When MoPt (P-6m2) is calculated with WC, the V/N is 15.1 Å³ per atom.